Simulation summary

crystal  case  functional  remark  result
unsupported (110) nanosheet comprising 6 cationic layers of t-ZrO₂ (P42/nmc)  Miller indices referred to a 3.6 × 3.6 × 5.2 Å cell, 1×2 surface cell, clean surfaces, symmetry-constrained  r2SCAN+rVV10  not checked against measurements; keeps its phase only while its symmetry is held; the k-mesh can miss a band edge  ionisation energy (mean of both faces) 7.97 eV; electron affinity (mean of both faces) 3.93 eV; calculated band gap (counting any surface states) 4.05 eV
substrate-free HfO₂ film with a thickness of 6 cation layers, cut parallel to the (100) plane of the polar Pca21 crystal  polar c axis, coverage of 2 NH₃ per 25 Å² on each face  HSE06 on r2SCAN+rVV10 geometries  not checked against measurements; it may have no barrier to the lower form; sensitive to the arrangement of H; only metastable; the k-mesh can miss a band edge  ionisation energy (mean of both faces) 4.85 eV; electron affinity (mean of both faces) 0.68 eV; calculated band gap (counting any surface states) 4.17 eV
substrate-free Hf₀.₅Zr₀.₅O₂ film with a thickness of 6 cation layers, cut parallel to the (100) plane of the polar Pca21 crystal  polar axis: c, ordering: alternate Hf and Zr planes, adsorbate loading per face: 1 HCl per 26 Å²  one-shot HSE06 on r2SCAN+rVV10 orbitals and geometries  not checked against measurements; sensitive to the arrangement of H; the k-mesh can miss a band edge  ionisation energy (polarization's positive face) 8.23 eV; ionisation energy (polarization's negative face) 8.45 eV; electron affinity (polarization's positive face) 3.31 eV; electron affinity (polarization's negative face) 3.53 eV; calculated band gap (counting any surface states) 4.92 eV
slab model of the monoclinic ZrO₂ (1̄11) surface (P21/c, free-standing, 6 cation layers)  bare, doped with 1 Si for Zr per 44 Å² cell, dopants in the middle layers  one-shot HSE06 on r2SCAN+rVV10 orbitals and geometries  not checked against measurements; the k-mesh can miss a band edge  ionisation energy (face with the higher vacuum level) 7.64 eV; ionisation energy (face with the lower vacuum level) 7.19 eV; electron affinity (face with the higher vacuum level) 2.81 eV; electron affinity (face with the lower vacuum level) 2.36 eV; calculated band gap (counting any surface states) 4.83 eV
6-cation-layer free-standing (100) slab of α-PbO₂-structured SnO₂ (Pbcn)  clean slab, indexed to a 4.7 × 5.7 × 5.2 Å bulk cell  one-shot HSE06 on r2SCAN+rVV10 orbitals and geometries  this method missed its lab check; the k-mesh can miss a band edge  ionisation energy (from the bulk band edge, mean of both faces) 9.78 eV
free-standing β-Ga₂O₃ (001) slab (C2/m phase) with 6 cation layers  indexed on a 12.2 × 3.0 × 5.8 Å cell, 2×1 cell, with 2 × (O replaced by NH) on each face per 37 Å² cell  r2SCAN+rVV10  not checked against measurements; sensitive to the arrangement of H; the k-mesh can miss a band edge  ionisation energy (mean of both faces) 5.95 eV; electron affinity (mean of both faces) 4.33 eV; calculated band gap (counting any surface states) 1.62 eV
a free-standing (101) film of 3 cation layers cut from anatase (I41/amd) TiO2  bare  one-shot HSE06 on r2SCAN+rVV10 orbitals and geometries  not checked against measurements; the k-mesh can miss a band edge  ionisation energy (mean of both faces) 8.50 eV
isolated slab of 5 cation layers cleaved from bulk Fm-3m fluorite CeO₂ parallel to (111)  clean surface  one-shot HSE06 on r2SCAN+rVV10 orbitals and geometries  not checked against measurements; the k-mesh can miss a band edge  ionisation energy (mean of both faces) 7.16 eV
a free-standing (100) film of 6 cation layers cut from polar orthorhombic (Pca21) ZrO2  polar axis c, 1×2 cell, bare, doped with 1 Ti for Zr per 51 Å² cell, dopants in the middle layers  r2SCAN+rVV10  not checked against measurements; includes the doped film's leaving its phase; the k-mesh can miss a band edge  ionisation energy (face with the higher vacuum level) 7.55 eV; ionisation energy (face with the lower vacuum level) 7.49 eV; electron affinity (face with the higher vacuum level) 4.08 eV; electron affinity (face with the lower vacuum level) 4.02 eV; calculated band gap (counting any surface states) 3.47 eV
freestanding (101̄0)-oriented film of wurtzite GaN (P63mc, 7 cation layers thick)  clean surface  r2SCAN+rVV10  the same calculation in HSE06 missed its lab check; the k-mesh can miss a band edge  ionisation energy (from the bulk band edge, mean of both faces) 6.05 eV
a free-standing (0001) film of 8 cation layers cut from α (corundum, R-3c) Al2O3  indexed on a 4.8 × 4.8 × 13.0 Å cell, with 1 × (O replaced by 2 F) on each face per 20 Å² cell  r2SCAN+rVV10  not checked against measurements; the k-mesh can miss a band edge  ionisation energy (mean of both faces) 10.34 eV; electron affinity (mean of both faces) 3.62 eV; calculated band gap (counting any surface states) 6.73 eV